Calculated properties

HSE06 run on 4H-SiC, Al-for-Si substitution neighboring C on the Si site, 4H polytype, charge 0, spin 1/2, on the quasi-cubic site of Si and the quasi-cubic site of Si, about C1 symmetry, nucleus: Si with 4 C at 1.87 to 1.94 Å, 1.94 Å from the atom with the most spin (remark: the isotropic part lacks core polarization) finished: ²⁹Si A-tensor principal component of least magnitude = 25.0 MHz, median-magnitude eigenvalue of A(²⁹Si) = 31.4 MHz, ²⁹Si HF tensor principal value A_ii (largest in magnitude) = 33.4 MHz
HSE06 run on Si, interstitial Co, charge 0, spin 1/2, about D3d symmetry, nucleus: Si with 4 Si at 2.35 to 2.36 Å, 7.05 Å from the atom with the most spin, mean of 12 alike (remark: not HSE06's ground state; the isotropic part lacks core polarization) finished: ²⁹Si A-tensor principal component of least magnitude = 0.92 MHz, median-magnitude eigenvalue of A(²⁹Si) = 1.11 MHz, ²⁹Si HF tensor principal value A_ii (largest in magnitude) = 1.15 MHz